Relaxed structures from a DFT study of the gas-phase protolysis Si(OCH3)3(OH) + H2O → Si(OCH3)2(OH)2 + CH3OH

They can include metastable forms and fragments. Learned potentials proposed many of the starting structures.

The products' complex (3 C, 12 H, 5 O and 1 Si atoms, singlet), relaxed in ωB97X-D3(BJ):
21
pbc="F F F"
C -2.328 0.792 -2.056
H -1.604 0.411 -2.797
H -2.959 1.553 -2.54
H -2.964 -0.044 -1.723
O -1.662 1.399 -0.957
Si -0.723 0.545 0.064
O -0.335 1.551 1.296
H -1.037 2.115 1.634
O 0.811 -2.298 0.967
C 1.395 -1.847 2.186
H 1.001 -2.48 2.995
H 1.135 -0.795 2.401
H 2.494 -1.948 2.169
O 0.714 0.09 -0.602
C 1.653 1.064 -1.046
H 1.191 1.752 -1.774
H 2.037 1.653 -0.197
H 2.489 0.542 -1.533
O -1.494 -0.817 0.486
H 1.094 -1.689 0.265
H -0.906 -1.548 0.761

The reactants' complex (3 C, 12 H, 5 O and 1 Si atoms, singlet), relaxed in ωB97X-D3(BJ):
21
pbc="F F F"
C -2.058 -0.66 -0.995
H -1.858 -1.713 -0.736
H -1.769 -0.492 -2.044
H -3.135 -0.466 -0.879
O -1.348 0.219 -0.128
Si 0.283 0.073 0.063
O 0.749 1.235 1.095
H 0.182 2.028 1.115
O 0.716 -1.379 0.661
C 0.484 -1.741 2.015
H -0.597 -1.824 2.223
H 0.919 -0.999 2.704
H 0.954 -2.719 2.196
O 0.921 0.174 -1.431
C 2.305 -0.024 -1.682
H 2.478 0.086 -2.763
H 2.915 0.724 -1.148
H 2.623 -1.032 -1.368
O -1.475 2.911 0.736
H -1.765 2.061 0.356
H -1.523 3.541 0.008
